DFT results

Formula, Symmetry, System, Theory, Remark, net magnetic moment μ [μ_B/atom], experiment
FeCo2AlC, P4/mmm, +2% biaxial strain in the (100) plane, hybrid DFT (HSE06), -, 1.0, -
VMnIn2, F-43m, -, r²SCAN+SOC, -, 1.8, -
CrCo2Ni2, C2/m, -, PBEsol+SOC, doubtful, 0.4, -
tetragonal Mn3Ge, -, -, N12, not the ground state, 1.1, "saturation moment per atom 0.23 μB (D0_22, 298 K, composition Mn3.4Ge)"
FePt2Zn, P4/mmm, -, PBEsol+SOC, -, 0.9, -
CrAu3, Pm-3m, -, OFR2, not the ground state, 0.0, -
AgFeS2, I-4, -, HISS, -, 0.0, -
CuB2O4, C2/c, -, DFT (LDA), not the ground state, 0.0, -
MnFeZn4, P4/mmm, uniaxially strained by +1.6% along [100], DFT (r2SCAN), -, 1.1, -
Ba2Co2Zn, R-3m, -, r²SCAN+rVV10, -, 0.7, -
Mg2NiO3, Immm, uniaxially strained by -1% along [100], OFR2, -, 0.0, -
Nd3InN, Pm-3m, -, DFT (r2SCAN), -, 2.1, -
NiO, Cmcm, -, AM05, -, 0.0, -
Heusler ScCo2Sn, -, under biaxial strain of +3% in the (001) plane, hybrid DFT (HSE06), -, 0.8, unstrained ScCo2Sn (Fm-3m): saturation moment per atom 0.255 μB (at 4.2 or 5 K)
CoRuAu2, I-4m2, -, r²SCAN+SOC, -, 1.0, -
cubic CsVF3, -, -, DFT (PBEsol), -, 0.0, -
Cu2Co, P-3m1, -, HSE12, -, 0.7, -
SrMoF6, C2/m, -0.75% biaxial strain in the (100) plane, hybrid DFT (HSE06), -, 0.2, -
Ca3Fe2O5, Immm, -, DFT (r2SCAN), doubtful: two programs disagree under PBEsol, 0.7, -
ScRhNi2, P4/mmm, -, optB86b-vdW, -, 0.2, -
ZrV2S4Se2, P-3m1, under biaxial strain of -0.75% in the (0001) plane, rVV10, -, 0.2, -
Co3InN, Pm-3m, -, DFT (PBEsol), -, 0.5, -
Ti2AgAl3, R-3m, -, TPSS, -, 0.2, -
VFe4Pd, F-43m, using the NbFe4Pd cell parameters, r²SCAN+rVV10, doubtful, 1.4, -